DFT results

When InGa3TeSe3 [P3m1] (+3.6% shear strain between [1-100] and [11-20]) is calculated with MACE-MPA-0+D3(BJ) (machine-learned potential), the lowest optical phonon at the zone centre (negative if imaginary) is 20.12 cm⁻¹.

When NbTiSe4 [Cmmm] is calculated with MACE-MPA-0 (machine-learned potential), the lowest optical phonon at the zone centre (negative if imaginary) is 23.94 cm⁻¹.

We ran PET-OMAD-S (machine-learned potential) on Ge3C [P3m1] and found that its lowest optical phonon at the zone centre (negative if imaginary) is -232.5 cm⁻¹.

When ordered ZnSe0.5Te0.5 [R3m] is calculated with PET-OMAD-S (machine-learned potential), the lowest optical phonon at the zone centre (negative if imaginary) is 43.49 cm⁻¹.

When titanium orthosilicate [Cmmm] is calculated with LDA, the lowest optical phonon at the zone centre (negative if imaginary) is 107.3 cm⁻¹.

We ran PBEsol on ordered Cd0.25Zn0.75S [P3m1] and found that its lowest optical phonon at the zone centre (negative if imaginary) is 40.67 cm⁻¹.

When LiCsH4SO5 [Cm] is calculated with PBE, the lowest optical phonon at the zone centre (negative if imaginary) is 42.44 cm⁻¹, the mean electronic relative permittivity is 2.421 and the long-wavelength refractive index (mean over directions) is 1.556.

We ran PBE+D3(BJ) on 1T-hafnium(IV) selenide [P-3m1] (+1.5% (0001) biaxial strain) and found that its lowest optical phonon at the zone centre (negative if imaginary) is 96.93 cm⁻¹.

When AlGa2InSb4 [R3m] is calculated with PBEsol, the lowest optical phonon at the zone centre (negative if imaginary) is 30.08 cm⁻¹.

We ran PBEsol on Ti2SrPbO6 [P4/mmm] (cell parameters taken from BaSrTi2O6) and found that its lowest optical phonon at the zone centre (negative if imaginary) is -162.2 cm⁻¹.

When Ni2LuSi2 [I4/mmm] is calculated with r2SCAN, the lowest optical phonon at the zone centre (negative if imaginary) is 135.3 cm⁻¹.

When MgPbSSe [P3m1] is calculated with PET-MAD-S 1.6 (machine-learned potential), the lowest optical phonon at the zone centre (negative if imaginary) is 15.30 cm⁻¹.

We ran PBE on TaTiC2 [P4/mmm] and found that its lowest optical phonon at the zone centre (negative if imaginary) is 232.7 cm⁻¹.

When ordered Ta0.5Nb0.5P [Imm2] (+2.4% biaxial strain parallel to (010), zero out-of-plane strain) is calculated with SevenNet-0 (machine-learned potential), the lowest optical phonon at the zone centre (negative if imaginary) is 92.59 cm⁻¹.

We ran PBEsol on zinc germanium dinitride [R3m] and found that its lowest optical phonon at the zone centre (negative if imaginary) is 119.4 cm⁻¹.

When WTa [Cmmm] (+3% [100] uniaxial strain, lateral dimensions fixed) is calculated with EAM (force field), the lowest optical phonon at the zone centre (negative if imaginary) is 103.8 cm⁻¹.

We ran MACE-MPA-0 (machine-learned potential) on Ga12P6BiSb4As [Cm] and found that its lowest optical phonon at the zone centre (negative if imaginary) is 51.56 cm⁻¹.

When WZ gallium monoarsenide (uniaxial strain ∥ [11-20]: +1.2%) is calculated with Tersoff (force field), the lowest optical phonon at the zone centre (negative if imaginary) is 96.41 cm⁻¹.

When BaZr2O5 [C2/m] is calculated with rigid-ion Morse (force field), the lowest optical phonon at the zone centre (negative if imaginary) is 43.48 cm⁻¹.

When NbTa2P3 [P-62m] is calculated with PET-OMat-S (machine-learned potential), the lowest optical phonon at the zone centre (negative if imaginary) is 18.13 cm⁻¹.

When Al2BiLuO6 [P4/mmm] is calculated with PBEsol, the lowest optical phonon at the zone centre (negative if imaginary) is -246.2 cm⁻¹.

When InBAsSb [Pmm2] is calculated with PBE+D4, the lowest optical phonon at the zone centre (negative if imaginary) is 36.32 cm⁻¹.

We ran SevenNet-l3i5+D3(BJ) (machine-learned potential) on KH2PO3Te [Cm] and found that its lowest optical phonon at the zone centre (negative if imaginary) is 64.75 cm⁻¹.

When GeSi11 [R3] is calculated with GFN1-xTB (tight binding), the lowest optical phonon at the zone centre (negative if imaginary) is 83.56 cm⁻¹.

We ran PET-OMat-S (machine-learned potential) on WAlN2 [Imm2] and found that its lowest optical phonon at the zone centre (negative if imaginary) is 196.9 cm⁻¹.

We ran PBE on potassium calcium trifluoride [Pm-3m] and found that its lowest optical phonon at the zone centre (negative if imaginary) is -36.48 cm⁻¹, its mean electronic relative permittivity is 2.023, its long-wavelength refractive index (mean over directions) is 1.422 and its birefringence (extraordinary less ordinary index) is 0.000. Experiment gives KCaF3 (Pnma) a refractive index of 1.388 (at 589 nm).

When magnesium germanium nitride [R3m] is calculated with PET-OMat-S (machine-learned potential), the lowest optical phonon at the zone centre (negative if imaginary) is 145.6 cm⁻¹.

We ran r2SCAN on Ru3LaSi2 [P6/mmm] (remark: doubtful: it relaxed to a cell whose proportions differ from the given one's by over 8%) and found that its lowest optical phonon at the zone centre (negative if imaginary) is 63.58 cm⁻¹.

We ran PBEsol on Ni6PtFe [P4/mmm] and found that its lowest optical phonon at the zone centre (negative if imaginary) is 122.4 cm⁻¹.

When CuAu-ordered Ga0.5Al0.5N [P-4m2] (+2% (001) biaxial strain) is calculated with vdW-DF, the lowest optical phonon at the zone centre (negative if imaginary) is 250.5 cm⁻¹.

When a sheet of GaSe (-1.5% uniaxial strain in its plane, at right angles to a shortest lattice vector) is calculated with MACE-MPA-0 (machine-learned potential), the lowest optical phonon at the zone centre (negative if imaginary) is 57.28 cm⁻¹.

When cubic mercury difluoride is calculated with LDA, the lowest optical phonon at the zone centre (negative if imaginary) is 206.4 cm⁻¹ and the birefringence (extraordinary less ordinary index) is 0.000.